{"formula": "Ca3Au2Ga9", "sg": "Immm", "xc": "r²SCAN", "volume-specific absorption cross-section σ_abs/V of a small sphere in H₂O (400–700 nm) [μm²/μm³]": 11, "volume-specific absorption cross-section σ_abs/V of a small sphere in H₂O (700–1350 nm) [μm²/μm³]": 3.6}
{"formula": "fluorite cadmium difluoride", "xc": "r²SCAN", "electron effective mass m* [mₑ]": 0.41, "measured": "electron mass = 0.4 m_e"}
{"formula": "TaRu", "sg": "P4/mmm", "xc": "r²SCAN", "volume-specific absorption cross-section σ_abs/V of a small sphere in H₂O (400–700 nm) [μm²/μm³]": 8.5, "volume-specific absorption cross-section σ_abs/V of a small sphere in H₂O (700–1350 nm) [μm²/μm³]": 6.2}
{"formula": "Cs3NpO4(OH)2·3H2O", "sg": "C2/c", "xc": "r²SCAN", "compression modulus [GPa]": 26}